Cu2AgAu6 (C2/m, #12); r2SCAN; ε′(633 nm) -9.2; ε2 at 633 nm 5.4
Ti2Pt9Zn (P4/mmm, #123); r2SCAN; ε′(633 nm) 15; ε2 at 633 nm 45
HfTi2C3 (P-3m1, #164); r2SCAN; ε′(633 nm) 4.8; ε2 at 633 nm 16
AgSb5 (Cmmm); r2SCAN+rVV10; ε′(633 nm) -30; ε2 at 633 nm 25
PuAu2Zn3 (P6/mmm, #191); r2SCAN; ε′(633 nm) -10; ε2 at 633 nm 16
Mg2In3Sn2 (P-1, #2); r2SCAN; ε′(633 nm) -39; ε2 at 633 nm 25
TaRhIr (P63/mmc, #194); r2SCAN; ε′(633 nm) 23; ε2 at 633 nm 24
ScNiPdIn (F-43m, #216); r2SCAN; ε′(633 nm) -3.0; ε2 at 633 nm 11
Ir4Ga8B (I41/acd); r2SCAN; ε′(633 nm) 20; ε2 at 633 nm 16
Sr2Pd4ZnSn3 (P-4m2, #115); r2SCAN; ε′(633 nm) -8.3; ε2 at 633 nm 9.6
HfTiAs2 (P-3m1, #164); r2SCAN; ε′(633 nm) 2.8; ε2 at 633 nm 13
Hf2V3W (R-3m, #166); r2SCAN; ε′(633 nm) 8.7; ε2 at 633 nm 33